- transition state of the gas-phase protolysis ScCp2Cl + N2H4 → Sc(NH2NH)CpCl + CpH, singlet-state reaction: ωB97X-D3(BJ) Sc-C distance (breaking bond) 2.54 Å, Sc-C Mayer bond order (breaking bond) 0.60, H-N distance (breaking bond) 1.45 Å, H-N Mayer bond order (breaking bond) 0.26, Sc-N distance (forming bond) 2.11 Å, Sc-N Mayer bond order (forming bond) 1.08
- gas-phase ligand exchange Sc(MeCp)3 + AlCl3 → Sc(MeCp)2Cl + Al(MeCp)Cl2: ωB97X-D3(BJ) Sc-C distance (reacting bond in the first reactant) 2.50 Å, Sc-C Mayer bond order (reacting bond in the first reactant) 1.63, Hirshfeld charge on the Sc in the first reactant 0.42 e, Al-Cl distance (reacting bond in the second reactant) 2.07 Å, Al-Cl Mayer bond order (reacting bond in the second reactant) 1.27, Hirshfeld charge on the Al in the second reactant 0.54 e